First-principles data

WSb2O6 (Fmm2) was studied in r²SCAN+rVV10, where its compression modulus equals 65 GPa.
Within HSEsol, Cs12Pb11MgBr24Cl12 (C2/m) is found to have a total magnetic moment per atom of 0.0 μ_B/atom.
TlAsS2 (P21/c) was studied in r²SCAN+rVV10, where its compression modulus equals 22 GPa.
ScZr3Sb2 (P4mm, #99) was studied in r2SCAN meta-GGA, where its total magnetic moment per atom equals 0.0 μ_B/atom.
MgHf2Al5 (Pbam) was studied in r2SCAN meta-GGA, where its atomic volume equals 17 A^3/atom.
ScInSn (I41/amd, #141) was studied in r2SCAN meta-GGA, where its total magnetic moment per atom equals 0.0 μ_B/atom.
a Nd2Ni2Al(001) slab (Immm, #71) (no spin) was studied in r2SCAN meta-GGA, where its surface energy γ equals 1.0 J m-2.
Within r²SCAN+rVV10, LiCuGa2Te4 (I-4) is found to have a shear modulus G of 20 GPa and an elastic modulus (E) of 53 GPa.
Ca3NiCu2 (Pnma, #62) was studied in r2SCAN meta-GGA, where its lowest antisite pair formation energy equals 0.16 eV.
Within r2SCAN meta-GGA, CsCu3Te3 (Pm-3n, #223) is found to have a total magnetic moment per atom of 0.0 μ_B/atom.
a Lu2Ni2Al(013) slab (Immm, #71) (no spin) was studied in r2SCAN meta-GGA, where its WF equals 3.6 eV.
CdZn3Te4 (I-42m) was studied in r2SCAN meta-GGA, where its computed E_gap equals 1.6 eV.